Computed values

formula & symmetry & case & theory & result \\
\hline
tetragonal ordered Ta2W0.5Mo0.5 & P4/mmm, tetragonal & - & DFT-PBEsol & in-plane ρλ product 5.401 10⁻¹⁶ Ω m²; out-of-plane (c-axis) ρλ product 10.33 10⁻¹⁶ Ω m²; Poisson's ratio (Voigt–Reuss–Hill average) 0.381; isotropic aggregate VP 4.358 km/s; vt (polycrystal) 1.911 km/s; Debye characteristic temperature from elastic data 250.6 K \\
tetragonal SrMgPt2Sn & I-4m2, tetragonal & - & DFT-PBEsol & in-plane ρλ product 12.23 10⁻¹⁶ Ω m²; out-of-plane (c-axis) ρλ product 18.78 10⁻¹⁶ Ω m²; Poisson's ratio (Voigt–Reuss–Hill average) 0.369; isotropic aggregate VP 3.656 km/s; vt (polycrystal) 1.667 km/s; Debye characteristic temperature from elastic data 200.2 K \\
LaPt2Al3 & P6/mmm & - & DFT-PBEsol & in-plane ρλ product 10.72 10⁻¹⁶ Ω m²; out-of-plane (c-axis) ρλ product 11.66 10⁻¹⁶ Ω m²; Poisson's ratio (Voigt–Reuss–Hill average) 0.304; isotropic aggregate VP 4.752 km/s; vt (polycrystal) 2.522 km/s; Debye characteristic temperature from elastic data 318.6 K \\
ZrGa & P4/mmm & on the lattice of ZrAl & DFT-PBEsol & in-plane ρλ product 8.149 10⁻¹⁶ Ω m²; out-of-plane (c-axis) ρλ product 14.17 10⁻¹⁶ Ω m² \\